DFT results

barium palladium sulfide (Ba2PdS) [R-3m, no. 166]
functional: DFT-PBEsol
lowest optical phonon at the zone centre (negative if imaginary): 68.50 cm⁻¹

barium molybdenum sulfide (BaMoS3) [Pm-3m, no. 221]
functional: PET-MAD-S 1.6 (machine-learned potential)
lowest optical phonon at the zone centre (negative if imaginary): 65.03 cm⁻¹

intermetallic Pd5Ag4 [C2/m, no. 12]
functional: EAM (force field)
lowest optical phonon at the zone centre (negative if imaginary): 68.13 cm⁻¹

V7Co [I4/mmm]
functional: MACE-MPA-0 (machine-learned potential)
lowest optical phonon at the zone centre (negative if imaginary): 140.6 cm⁻¹

yttrium gallium selenide (Y2Ga2Se) [R-3m, no. 166]
functional: PET-MAD-S 1.6 (machine-learned potential)
lowest optical phonon at the zone centre (negative if imaginary): 115.9 cm⁻¹

C2H8FN4O4P [Cc, no. 9], at 1.5 GPa
functional: rVV10
remark: doubtful: the cell isn't fully relaxed
lowest optical phonon at the zone centre (negative if imaginary): 33.61 cm⁻¹

intermetallic Fe3CoPt2Ni2 [Pmmm, no. 47]
functional: EAM (force field)
lowest optical phonon at the zone centre (negative if imaginary): 89.69 cm⁻¹

AlB2-type B2V [P6/mmm, no. 191], -2.4% biaxial strain in the (0001) plane
functional: DFT (r2SCAN)
lowest optical phonon at the zone centre (negative if imaginary): 500.5 cm⁻¹

AgGaCl4 [P-1]
functional: SevenNet-0+D3(BJ) (machine-learned potential)
lowest optical phonon at the zone centre (negative if imaginary): 25.91 cm⁻¹

F4GeMn [C2/c, no. 15]
functional: PET-OMat-S (machine-learned potential)
lowest optical phonon at the zone centre (negative if imaginary): -126.1 cm⁻¹

barium zirconium oxide (Ba2Zr2O5) [P4/mmm, no. 123]
functional: SevenNet-0 (machine-learned potential)
lowest optical phonon at the zone centre (negative if imaginary): 57.94 cm⁻¹

intermetallic CoAu2PdIn [P3m1, no. 156]
functional: MACE-MPA-0 (machine-learned potential)
lowest optical phonon at the zone centre (negative if imaginary): 32.69 cm⁻¹

lead magnesium zinc sulfide (Pb2MgZnS4) [Pmm2, no. 25]
functional: SevenNet-0 (machine-learned potential)
lowest optical phonon at the zone centre (negative if imaginary): -124.8 cm⁻¹

intermetallic NiPd2CuSn4 [C2/m, no. 12]
functional: SevenNet-l3i5 (machine-learned potential)
lowest optical phonon at the zone centre (negative if imaginary): 50.28 cm⁻¹

Ba6HfSn3O14 [Amm2]
functional: MACE-MPA-0+D3(BJ) (machine-learned potential)
lowest optical phonon at the zone centre (negative if imaginary): 66.15 cm⁻¹

intermetallic CoNi7 [I4/mmm, no. 139]
functional: PET-OMat-S (machine-learned potential)
lowest optical phonon at the zone centre (negative if imaginary): 153.4 cm⁻¹

intermetallic Ti2WMoCo8 [P3m1, no. 156]
functional: SevenNet-l3i5 (machine-learned potential)
lowest optical phonon at the zone centre (negative if imaginary): 13.33 cm⁻¹

Cd2Hg3S3Se2 [Imm2, no. 44]
functional: PET-OMAD-S (machine-learned potential)
lowest optical phonon at the zone centre (negative if imaginary): 20.67 cm⁻¹

indium tungsten oxide (In2WO6) [C2/m, no. 12]
functional: PET-OMat-S (machine-learned potential)
lowest optical phonon at the zone centre (negative if imaginary): 45.32 cm⁻¹

intermetallic Ir4CuPt3 [Fmm2, no. 42]
functional: PET-OMat-S (machine-learned potential)
lowest optical phonon at the zone centre (negative if imaginary): 74.01 cm⁻¹

AsCl6Li2Rb [R-3, no. 148]
functional: SevenNet-l3i5 (machine-learned potential)
lowest optical phonon at the zone centre (negative if imaginary): 43.19 cm⁻¹

BC2Sc2 [I4/mmm, no. 139]
functional: DFT (LDA)
lowest optical phonon at the zone centre (negative if imaginary): 216.4 cm⁻¹

intermetallic ZrPd5Zn [P4/mmm, no. 123]
functional: SG4
lowest optical phonon at the zone centre (negative if imaginary): 102.6 cm⁻¹

Cl [Cmce]
functional: DFT (LDA)
remark: doubtful: it relaxed to a cell whose proportions differ from the given one's by over 8%
lowest optical phonon at the zone centre (negative if imaginary): 40.60 cm⁻¹

GeO4Zr [R-3m, no. 166]
functional: DFT-PBEsol
lowest optical phonon at the zone centre (negative if imaginary): 107.4 cm⁻¹

α-NbO2 [I41/a, no. 88], at 1.5 GPa
functional: hybrid DFT (HSE06)
lowest optical phonon at the zone centre (negative if imaginary): 74.54 cm⁻¹

ScNi2 [Fd-3m], at 10 GPa
functional: PET-MAD-S 1.6 (machine-learned potential)
lowest optical phonon at the zone centre (negative if imaginary): 130.6 cm⁻¹

STaTe3Zr [P3m1, no. 156]
functional: rev-vdW-DF2
lowest optical phonon at the zone centre (negative if imaginary): 23.01 cm⁻¹

intermetallic VRuCoNi [Pmmm, no. 47]
functional: DFT-PBEsol
lowest optical phonon at the zone centre (negative if imaginary): 170.2 cm⁻¹

scandium tantalum vanadium oxide (Sc2TaVO8) [Amm2, no. 38]
functional: SevenNet-0 (machine-learned potential)
lowest optical phonon at the zone centre (negative if imaginary): 101.5 cm⁻¹

C5H5NTe3 [P-1, no. 2]
functional: PET-OMat-S+D3(BJ) (machine-learned potential)
lowest optical phonon at the zone centre (negative if imaginary): 45.53 cm⁻¹

Nb7Ni [R-3m]
functional: SevenNet-l3i5 (machine-learned potential)
lowest optical phonon at the zone centre (negative if imaginary): 19.58 cm⁻¹